First-principles data

Formula & Space group & System & Theory & Result & measured \\
\hline
orthorhombic TiCoB & Cmcm & - & DFT (PBEsol) & full-QHA α$_{V}$/3 at room temperature (PBEsol) 6.5 ppm/K; fraction of the positive contribution to thermal expansion canceled by modes with negative Grüneisen parameters at room temperature (PBEsol) 1 % & - \\
orthorhombic CaLaFeO$_{4}$ & Cmc2$_{1}$ & - & r2SCAN+U & cell volume per atom 13.1 Å³/atom & - \\
rhombohedral KMoF$_{7}$ & R3 & - & r2SCAN+rVV10 & calculated band gap 3.89 eV & - \\
tetragonal Mg$_{4}$RhCu & P4/nbm & - & revTPSS & E$_{f}$ -0.20 eV per atom & - \\
orthorhombic HgZn$_{2}$Se$_{3}$ & Imm2 & - & r2SCAN+rVV10 & shear modulus 23 GPa; modulus of elasticity 61 GPa & - \\
orthorhombic CdSc$_{2}$O$_{4}$ & Pnma & - & HSEsol & calculated band gap 4.41 eV & - \\
Cu(CO)(HF)(BF4) & P21/m & - & r2SCAN+U+rVV10 & calculated minimum direct band gap 4.30 eV & - \\
monoclinic CsIn(TeO$_{3}$)BrCl & P2$_{1}$/c & temperature: 300 & r2SCAN meta-GGA & κ$_{L}$,c(300 K) from DFT (r2SCAN) + phonon BTE 0.32 W/m-K & - \\
Ba8CuZnGa2N8 & C2/m & (31-4) surface & r2SCAN+rVV10 & ionization energy 2.35 eV & - \\
Cs6Al4O8(O2) & Imm2 & (010) surface & r2SCAN meta-GGA & surface energy γ 0.88 J/m2 & - \\
GaAl3N4 & R3m & temperature: 300, grain: 20 & HSE06 hybrid DFT & maximum directional lattice thermal conductivity κ$_{lat}$ at room temperature (BTE with HSE06 force constants) 168.87 W/m-K; isotopically pure mean κ$_{L}$ at room temperature (HSE06, BTE) 143.72 W/m-K; relative contribution of four-phonon processes to the scattering of heat-carrying modes at room temperature, from the Boltzmann transport equation with HSE06 2.0 %; phonon MFP at 50% of cumulative κ$_{L}$ at room temperature from the HSE06 Boltzmann transport equation 154.0 nm; lattice thermal conductivity κ$_{a}$ at room temperature (Boltzmann transport, HSE06 hybrid functional) 168.87 W/m-K; b-axis lattice thermal conductivity at room temperature (HSE06, phonon BTE) 168.87 W/m-K & - \\
LiNbO3 & R3 & - & HSE06 hybrid DFT & calculated minimum direct band gap 4.84 eV; calculated band gap including spin-orbit coupling 4.70 eV; mass per unit volume 4.55 g/cm^3; energy above the convex hull of competing phases 39 meV atom⁻¹ & LiNbO3 (R3c): smallest direct gap 3.9 eV (single crystal, 298 K, direct transition), density 4.63 g/cm³ (single crystal); LiNbO3 (trigonal, R3c): band gap 4.0 eV \\
MoCoP & Pnma & - & r2SCAN meta-GGA & incompressibility 265 GPa & - \\
hexagonal yttrium orthoaluminate & P6$_{3}$cm & temperature: 300 & r2SCAN meta-GGA & phonon thermal conductivity κ$_{ph}$ in the direction where it is highest, from the Boltzmann equation with r2SCAN at room temperature 11.47 W/m-K; Tr(κ$_{L}$)/3 of the isotopically pure material at room temperature (BTE, r2SCAN functional) 9.35 W/m-K; four-phonon (4ph) share of scattering among the phonons responsible for heat transport at room temperature from the Peierls–Boltzmann equation in r2SCAN 3.5 %; phonon mean free path at 50% cumulative lattice thermal conductivity at room temperature (BTE, r2SCAN) 49.3 nm; r2SCAN phonon thermal conductivity in the a direction at room temperature from Boltzmann transport theory 8.28 W/m-K; r2SCAN lattice thermal conductivity κ$_{L}$ in the b direction at room temperature from the phonon Boltzmann equation 8.28 W/m-K & YAlO3 (orthorhombic, Pnma): thermal conductivity 11 W/(m K) (single crystal, 300 K, undoped) \\
hexagonal GaV$_{4}$N$_{3}$ & P6$_{3}$/mmc & - & DFT-LDA & mass per unit volume 6.93 g/cm^3; energy above the convex hull of competing phases 74 meV atom⁻¹; density of states at the Fermi energy 0.51 per eV per atom & - \\
Gd2Ge2O7 & Fd-3m & - & r2SCAN meta-GGA & shear modulus 116 GPa; modulus of elasticity 295 GPa & - \\